Calculated properties

Y₂Co₃Zn₁₄ (R3̄m, No. 166) was studied in r2SCAN meta-GGA, where its mass density equals 7.47 g/cm3, its formation energy ΔEcp relative to the most competing phases equals 14 meV atom⁻¹, its E_coh equals 2.51 eV atom⁻¹ and its density of states at the Fermi energy equals 0.42 per eV per atom. Within r2SCAN meta-GGA, V₇O₁₅ (P1, No. 1) (remark: the magnetic order is undecided) is found to have a net magnetic moment μ of 0.14 μ_B/atom.